wurtzite CoO(0001) with 5.7 bridging OH per nm² (a model of cobalt's native oxide), HfCl4 adsorbed on a full inhibitor layer of acetylacetone (enol) (bound by Hacac + OH* → C5H7O2* + H2O; 2.8 per nm²), 1.40 nm² cell
functional: r2SCAN+rVV10
remark: not checked against measurements; includes a rearrangement of the surface
adsorption energy for molecular (undissociated) adsorption, negative if favourable: -2.24 eV

non-crystalline In-Ga oxide of metal composition In:Ga = 2:1, O atom (bonded to 2 In and 1 Ga; 3.02 Å from the defect) at interstitial H (charge -1; as H on metal; nearest metals In at 1.9 Å, In at 1.9 Å, In at 2.8 Å, In at 3.0 Å and In at 3.3 Å)
functional: r2SCAN meta-GGA
remark: not checked against measurements; a learned potential made the glass; usually not the lowest form at this charge; includes a lasting rearrangement of the glass; without the cell's charged background, about 0.2 eV higher per unit of positive charge; with the core hole its sign may differ
initial-state O 1s core-level shift (CLS) from the mean O binding energy in the defect-free film: 0.48 eV
defect-induced initial-state shift in the O 1s binding energy of the same atom: -0.18 eV

clean MgO(100) surface with an adsorbed Ir_6 cluster, lowest form found, unreacted with the surface
functional: r2SCAN+rVV10
remark: this method missed its lab check; the program warned about an electronic state
island binding energy per atom with respect to well-separated adatoms (> 0 if bound): 2.74 eV
ΔE per atom relative to bulk metal: 2.76 eV
E_b/n relative to isolated gas-phase atoms (positive = bound): 4.82 eV
binding energy relative to separate adsorbed clusters of 4 and 2 atoms (positive if bound): 4.89 eV
binding energy relative to separate adsorbed clusters of 3 and 3 atoms (positive if bound): 4.61 eV

gas-phase dissociative ionization e⁻ + GaH2Et → GaHEt + H⁺ + 2 e⁻
functional: PBE0-D3(BJ)//ωB97X-D3(BJ)
remark: not checked against measurements
0 K thermochemical threshold energy: 16.90 eV

clean (111) surface of rhodium, Al atom (bonded to O and 2 C, and to 2 Rh of the surface) of intact adsorbed AlMe2(OiPr), coverage 1.01 per nm²
functional: r2SCAN on r2SCAN+rVV10 geometries
remark: partly dissociated, with a bond stretched by over 18%; at best metastable, as a reacted form is lower
Bader charge on Al in the ground state: 2.25 e
q_Bader(Al) with the core hole (hole charge included): 1.86 e
increase in the adsorbate's Bader electron population with the core hole (an overestimate of the charge transfer): 1.19

bare ruthenium(0001), (1-ethyl-1,4-cyclohexadiene)(ethylbenzene)ruthenium adsorbed on a full inhibitor layer of trimethoxy(propyl)silane (bound by Si(nPr)(OMe)3 → SiC6H15O3* + ½ H2; 1.9 per nm²), less one molecule per cell,, 1.57 nm² cell
functional: transition-state theory on r2SCAN+rVV10
remark: not checked against measurements; with estimated vibrations
Arrhenius E_a for molecular desorption at 250 °C: 1.82 eV
log10 of the prefactor of molecular desorption in s⁻¹ at 250 °C: 18.6
log10 of the rate coefficient for molecular desorption in s⁻¹ at 150 °C: -3.1
log10 of the rate coefficient for molecular desorption in s⁻¹ at 250 °C: 1.1
log10 of the rate coefficient for molecular desorption in s⁻¹ at 350 °C: 3.9

α-quartz SiO₂, N_O
functional: HSE06 hybrid DFT
remark: the host's gap may be too narrow; not checked against measurements
(+/0) defect level above the top of the valence band: 1.33 eV
(+/0) defect level below the bottom of the conduction band: 6.49 eV
(0/-) defect level above the top of the valence band: 3.73 eV
(0/-) defect level below the bottom of the conduction band: 4.09 eV

amorphous TiSi2O6, one H2 molecule, at one cell's bottleneck, in a ring of 3 Ti, 3 Si and 6 O atoms, centred 2.16 Å from the nearest atom of the undisturbed glass, closest contact H to O 2.19 Å, at the transition state
functional: r2SCAN+rVV10
remark: a learned potential made the glass
molecular Bader charge: -0.01 e
bond length r of the molecule: 0.738 Å
largest single-atom displacement of the glass network: 0.28 Å
E_strain (glass): 0.13 eV

Ge–H oxidation in Ge(SiH₃)₂F–H (SiGe cluster model) by H₂O₂(aq), 3 further explicit waters, etchant at 1 mol/L, multistep oxidation
functional: LC-ωPBE-D3(BJ)/SMD//B3LYP-D4
remark: this method missed its lab check
G_rel of the reactant complex (RC) at 25 °C, with the infinitely separated reactants set to zero: 23.6 kJ/mol
ΔG_TS1 vs. isolated reactants (Ge–O bond making plus 2 H transfers, T = 25 °C): 66.5 kJ/mol
Gibbs free energy of the intermediate (adduct) relative to the separated reactants at 25 °C: 64.0 kJ/mol
Gibbs energy of the second transition state relative to the separated reactants (Ge-O forms, H-O forms, Ge-H breaks and O-O breaks, 25 °C): 162.2 kJ/mol
relative free energy of the product complex (PC) at 25 °C, with the sum of the isolated reactants set to zero: -354.5 kJ/mol

fluorinated monoclinic HfO2(001), with 7.6 bridging F per nm², recoil ejection of O from the surface, kick along the outward normal to the O atom, which has 3 O-Hf bonds to the surface and lies 1.71 Å below the highest atom, 1.06 nm² cell at 0 K
functional: r2SCAN+rVV10 on r2SCAN geometries
remark: not checked against measurements
unrelaxed removal energy of neutral O (all atoms fixed): 10.08 eV

3C-SiC [F-43m], interstitial B, in the lowest form on its migration path
functional: r2SCAN meta-GGA
remark: not checked against measurements
principal value of the isotropic elastic dipole tensor, P, for q = +3 and E_F = E_VBM (positive = expansive): 2.7 eV

gas-phase reaction MoCp(allyl)(CO)2 + H2 → Mo(allyl)H(CO)2 + CpH
functional: CCSD(T)//PBE0-D3(BJ)
remark: not checked against measurements; the saddle lies below the separated products; oxidative addition wasn't searched
enthalpy of activation at 298 K (one step, relative to separated reactants): 245.7 kJ/mol

polar orthorhombic (Pca21) HfO2 with Y on 6.25% of the cation sites and Ta on 6.25% of the cation sites, stress-free, one quasi-random Hf28Y2Ta2O64 cell
functional: DFT-LDA
remark: not checked against measurements
mean high-frequency relative permittivity: 5.19

a-In–Ga–Zn–O with cation ratio In:Ga:Zn = 2:1:1, O atom (bonded to 2 In and 2 Zn; 3.43 Å from the defect) at an O vacancy (charge 0; the missing O was bonded to 2 Ga and 1 Zn; nearest metals Zn at 1.5 Å, Ga at 1.6 Å, Ga at 2.3 Å, Ga at 2.5 Å and Ga at 3.4 Å)
functional: HSE06 on r2SCAN geometries
remark: such values missed their lab check; a learned potential made the glass
electric quadrupole coupling constant C_Q of the O-17 nucleus: 1.36 MHz

N_O in amorphous In-Ga-Zn-O (In:Ga:Zn = 2:3:1), at an O site originally bonded to Ga at 1.91 Å, Zn at 1.95 Å, Zn at 1.98 Å, In at 2.20 Å
functional: DD-PBE0
remark: a learned potential made the glass; not checked against measurements, and a related check on crystals missed; a single hole may be bound too weakly; one site in one model; includes a lasting rearrangement of the glass
effective U parameter (correlation energy): -0.77 eV

Nb–I pair (neutral atoms, isolated), lowest electronic state found, spin-unrestricted
functional: scalar-relativistic LDA
remark: unlike r2SCAN's
number of excess majority-spin electrons at a distance of 0.6 Å: 2
number of excess majority-spin electrons at a distance of 1.1 Å: 0.00
number of excess majority-spin electrons at a distance of 1.5 Å: 2
number of excess majority-spin electrons at a distance of 1.6 Å: 2
number of excess majority-spin electrons at a distance of 1.8 Å: 2

gaseous SiOBr, name: bromooxosilicon
functional: B2GP-PLYP-D3(BJ)//ωB97X-D3(BJ)
remark: not checked against measurements
vertical ionization potential: 9.85 eV
electron affinity at the fixed neutral geometry: 2.61 eV
adiabatic EA: 3.19 eV
vertical detachment energy of the anion: 3.70 eV

Hf(OtBu)4 adsorbed on Mo(110), with half a layer of O in threefold hollows (2×1), coverage 0.55 per nm², intact
functional: r2SCAN+rVV10
remark: at best metastable, as a reacted form is lower in r2SCAN+rVV10
sum of the net atomic Bader charges over the adsorbate: 0.07 e
work function shift upon adsorption: -0.77 eV

a-In–Ga–Zn–O with cation ratio In:Ga:Zn = 3:1:2, O atom (bonded to 1 In and 2 Ga; 2.75 Å from the defect) at an O vacancy holding one H (charge -1; as H on metal; the missing O was bonded to 1 In, 1 Ga and 2 Zn; nearest metals Zn at 1.9 Å, Ga at 1.9 Å, Zn at 2.4 Å, In at 3.2 Å and Ga at 3.4 Å)
functional: LAK on r2SCAN geometries
remark: such values missed their lab check; a learned potential made the glass; it may ionize in a larger cell; metals trap two of the electrons, and in HSE06 such forms are almost never as stable as charge +1
electric quadrupole coupling constant C_Q of the O-17 nucleus: 5.92 MHz

trigonal AlLaSi₂ [P-3m1], r2SCAN structure
functional: r2SCAN + spin-orbit coupling
⟨v_F⟩: 6.91 ×10⁵ m/s

a-In–Ga–Zn–O with cation ratio In:Ga:Zn = 4:2:3, O atom (bonded to 1 Ga and 2 Zn; 3.97 Å from the defect) at an O vacancy holding two H (charge +2; as one H on metal and a hydroxyl; the missing O was bonded to 3 In and 1 Zn; nearest metals In at 2.0 Å, Zn at 2.1 Å, In at 2.3 Å, In at 2.7 Å and Ga at 3.1 Å)
functional: HSE06 on r2SCAN geometries
remark: such values missed their lab check; a learned potential made the glass
electric quadrupole coupling constant C_Q of the O-17 nucleus: 6.09 MHz

the reaction N2H4* + F* → NH2NH* + HF* on Ir(111) precovered with 11.6 F per nm², 1.03 nm² cell
functional: rev-vdW-DF2
remark: this method missed its lab check on clean surfaces' barriers
coverage-induced shift of the transition-state energy from its clean-surface value, both relative to the gas phase: -1.71 eV

anatase TiO₂ [I4₁/amd], Fe_Ti, charge +1, spin 3/2, about D2d symmetry, nucleus: O with 1 Fe at 1.85 Å and 2 Ti at 1.98 Å, 1.85 Å from the atom with the most spin, mean of 2 alike
functional: r2SCAN on HSE06 geometries
remark: a lower, rearranged state exists
¹⁷O quadrupole coupling constant: -4.17 MHz
∫(ρ↑ − ρ↓) dV over the atom's Voronoi cell: 0.065 electrons

amorphous InGaZnO₄ generated with a cooling rate of 3 K/ps, O atom (bonded to 2 In and 1 Zn; 3.41 Å from the defect) at an O vacancy (charge 0; the missing O was bonded to 2 Ga and 2 Zn; nearest metals Ga at 1.5 Å, Zn at 1.8 Å, Zn at 1.9 Å, Ga at 2.4 Å and Zn at 3.5 Å)
functional: r2SCAN meta-GGA
remark: not checked against measurements; a learned potential made the glass; with the core hole its sign may differ
initial-state O 1s core-level shift (CLS) from the mean O binding energy in the defect-free film: -0.50 eV
defect-induced initial-state shift in the O 1s binding energy of the same atom: -0.07 eV

gaseous AlH(NMe2)2, name: bis(dimethylamido)hydridoaluminium
functional: binary-encounter-Bethe (BEB) theory on Hartree-Fock orbitals with an ωB97M-V threshold
remark: not checked against measurements
k_iz (Maxwellian, T_e = 2 eV): 6.3e-16 m³/s
k_iz (Maxwellian, T_e = 3 eV): 4.2e-15 m³/s
k_iz (Maxwellian, T_e = 5 eV): 2.5e-14 m³/s
k_iz (Maxwellian, T_e = 10 eV): 1.3e-13 m³/s

amorphous Si2N2O with 1.7 NH2, 3.4 OH and 3.4 NH per nm², etch step (*NH)(*O)SiF2 + H2O(g) → (*NH)SiF2(OH) + *OH (H2O breaking the Si-O back bond; once the site has reacted with 1 HF), at the Si that starts bonded to F at 1.58, F at 1.60, O at 1.62 and N at 1.68 Å, whose 1.62 Å bond breaks, 1.18 nm² cell
functional: r2SCAN+rVV10
remark: not checked against measurements; its edge-sharing tetrahedra may be unusually reactive; one patch of a glass that a learned potential made; one site of one small amorphous model; the surface is metastable, as it has a lower form
ΔE (separated reactants → product): 0.03 eV

clean Si0.25Ge0.75(001)-2×1, band of the twist of SiH2 bonded to two Si (mixed with the wag of SiH2 bonded to two Si; rock of SiH3 bonded to Si; one mode per cell) at the reacting site after the step Si2H6(g) → Si2H5* + H* (at the two atoms of one dimer (bare Si and bare Si)), 2.5 nm² cell
functional: r2SCAN+rVV10
remark: the product may have lower forms
portion of the band attributable to the stated motion: 39 %

gas-phase reaction Ge(OiPr)2 → Ge(OH)(OiPr) + propene
functional: CCSD(T)//PBE0-D3(BJ)
remark: not checked against measurements
enthalpy of activation at 298 K (one step): 257.5 kJ/mol

clean (110) surface of tungsten, O atom (in C5MoO5; bonded to C; one of 3 alike) of reacted Mo(CO)6 (split into C5MoO5 (on W) and CO (on W)), coverage 0.88 per nm²
functional: r2SCAN ΔSCF on r2SCAN+rVV10 geometries
remark: its lab check passed, but had no case like this; other products may be lower
O 1s XPS peak position on a Fermi-referenced binding-energy scale calibrated with one measured line: 532.29 eV

gaseous ReO2F⁻, anion of: fluorodioxorhenium
functional: ωB97M-V//ωB97X-D3(BJ)
lowest-energy spin multiplicity: 2

orthorhombic Cu₅Cs₂Se₄ [Cmcm], r2SCAN structure, axes a < c < b
functional: HSE06 hybrid DFT
product of bulk resistivity and electron mean free path for current along a, with constant mean free path: 20.7 ×10⁻¹⁶ Ω m²
b-axis ρ₀λ figure of merit in the constant-mean-free-path approximation: 1450 ×10⁻¹⁶ Ω m²
(ρ₀λ)_c, constant mean free path: 424 ×10⁻¹⁶ Ω m²
ρ×λ figure of merit (constant mean free path, from the isotropic average of the conductivity tensor): 58.4 ×10⁻¹⁶ Ω m²

gaseous CoCp(C2H4)⁻, doublet, anion of: (cyclopentadienyl)(ethylene)cobalt
functional: ωB97X-D3(BJ)
shortest central atom–ligand distance d(Co–C): 1.960 Å
largest Co–C separation between centre and ligand: 2.144 Å
C2H4-Co-Cp angle: 176 degrees